Calculations on NaMgAlS3 (space group C2/c) with GGA-PBEsol (remark: doubtful) yield a hole mass (harmonic mean over directions) of 0.842 m_e.

With PET-OMat-S (machine-learned potential), we obtain for an isolated sheet of Sc2SeTe2 a lowest optical phonon at the zone centre (negative if imaginary) of 45.14 cm⁻¹.